According to transition-state theory on r2SCAN on r2SCAN+rVV10 geometries, one triplet O2 molecule in glassy Al2SiO5 (remark: not checked against measurements; a learned potential made the glass; the search can miss sites where the gas takes an electron or reacts; uncertain by an order of magnitude or more; a real film may be far more permeable) has a log10 of the permeability in mol/(m s Pa) (dilute gas, 25 °C, median over 5 cells) of -61.9, a log10 of the permeability in mol/(m s Pa) (dilute gas, 200 °C, median over 5 cells) of -44.8, a log10 of the permeability in mol/(m s Pa) (dilute gas, 400 °C, median over 5 cells) of -36.1 and a log10 of the permeability in mol/(m s Pa) (dilute gas, 900 °C, median over 5 cells) of -27.2.
According to a mean-field microkinetic model on rev-vdW-DF2 (worse than guessing on published processes), thermal ALD of NbSi2 on Si-terminated NbSi2(10-12) from NbCp(CO)4, then SiH3N(CH3)2 (doses: 10 Pa for 2 s then 100 Pa for 10 s, with 5 s purges) (remark: this model missed its lab check; the model has no sink for the precursor's carbon, so any that stays limits growth; saturation is unsure, as dense layers rebuild the surface; no growth of NbSi2, with solid Si3N4 favoured; that may be false, as this functional puts deposition too far uphill) has a net Nb growth per cycle (100 °C) of 0.00 atoms/nm² and a net Si growth per cycle (100 °C) of 0.00 atoms/nm².
At the HSE06 on r2SCAN geometries level, an O atom (bonded to 1 In, 1 Ga and 1 Zn; 3.22 Å from the defect) at interstitial H (charge -1; as H on metal; nearest metals Ga at 1.6 Å, Ga at 2.4 Å, Ga at 2.7 Å, Ga at 2.8 Å and Zn at 3.4 Å) in amorphous multicomponent oxide with In, Ga and Zn cations in a mole ratio of 1:2:1 (remark: such values missed their lab check; a learned potential made the glass; usually not the lowest form at this charge) shows a quadrupole coupling C_Q of ¹⁷O of 6.17 MHz.
According to DFT-LDA, Mg+Ti co-substituted rocksalt AlN (cation-site fractions: 4.17% Mg, 4.17% Ti) (stress-free, one quasi-random Al44Mg2Ti2N48 cell) (remark: the same calculation in r2SCAN+rVV10 missed its lab check) has an energy relative to the wurtzite phase of 150.0 meV per formula unit.
At the r2SCAN on r2SCAN+rVV10 geometries level, the reaction As-Se + H2O → As-OH + H-Se of one molecule with one As-Se bond in amorphous As2Se3 (at one 2.4 Å bond picked as typical, with the attacked As bonded to 3 Se, and the leaving Se to 1 Se and 1 As at an angle of 97° to the bond) (remark: not checked against measurements; a learned potential made the glass) shows an energy of the molecule beside the bond before it reacts (relative to the free gas and the empty glass) of -0.34 eV.
At the rev-vdW-DF2 level, the transition state for diffusion of P into the Al-terminated γ-TiAl(110) surface (indices of the four-atom cell, 1.5 P atoms/nm², between its most stable site on the surface and that up to 2.15 Å deep) (remark: the saddle leads to a state with a displaced host atom) shows a largest displacement of a host atom of 2.48 Å and a strain energy of the host lattice of 2.92 eV.
According to r2SCAN+rVV10, an m-HfO2 (-111) slab in vacuum (P21/c, 3 cation layers) (with 4 H2O taken up on each face per 44 Å² cell) (remark: not checked against measurements; some molecules are loosely bound and turn easily; sensitive to the arrangement of H; the k-mesh can miss a band edge) has an ionisation energy (face with the higher vacuum level) of 5.52 eV, an ionisation energy (face with the lower vacuum level) of 5.48 eV, an electron affinity (face with the higher vacuum level) of 0.68 eV, an electron affinity (face with the lower vacuum level) of 0.65 eV and a calculated band gap (counting any surface states) of 4.83 eV.
At the r2SCAN meta-GGA level, an O atom (bonded to 4 In; 3.63 Å from the defect) at an O vacancy holding one H (charge +1; as H on metal; the missing O was bonded to 4 In; nearest metals In at 2.2 Å, In at 2.3 Å, In at 2.4 Å, In at 2.5 Å and In at 3.7 Å) in amorphous indium-gallium oxide (1:1 In:Ga) (remark: such values missed their lab check; a learned potential made the glass) shows a quadrupole coupling C_Q of ¹⁷O of 2.03 MHz and a field-gradient asymmetry η of 0.16.
At the DFT (PBEsol) level, a Cl interstitial (Cl_i) in Pt2Al3 [P-3m1] (remark: not checked against measurements; a host atom left its site as it relaxed) shows a formation energy relative to that of Cl's most stable site (extreme Pt-rich limit, where a native defect costs no energy) of 0.07 eV, a formation energy relative to that of Cl's most stable site (extreme Al-rich limit, where a native defect costs no energy) of 2.05 eV and a formation energy relative to that of Cl's most stable site (chemical potentials midway between their two extremes) of 0.92 eV.
According to HSE06 hybrid DFT, wz-Al0.67Sc0.33N with a cation-site Y concentration of 4.17% (stress-free, one quasi-random Al30Sc16Y2N48 cell) (remark: this method missed its lab check) has a calculated band gap (counting any defect levels) of 4.52 eV.
According to r2SCAN-D4//PBE0-D3(BJ), the gas-phase reaction GeCl3(OH) → GeCl3 + OH (remark: not checked against measurements) has a bond dissociation enthalpy at 298 K of 388.0 kJ/mol.
At the r2SCAN-D4/SMD//B3LYP-D4 level, the aqueous cleavage of the Si-O bond of Si(CH=CH2)(OH)2-OSiH3 (a cluster model of a low-k film or a silane's monolayer) by HF with H3O⁺ (3 further explicit waters, etchant at 1 mol/L, its parts already together, associative path) (remark: this method missed its lab check; in ωB97M-V/SMD it lies below a neighboring minimum, so is no barrier from that side) shows a Gibbs energy of the third transition state relative to the separated reactants (Si-O breaks, 25 °C) of 41.5 kJ/mol.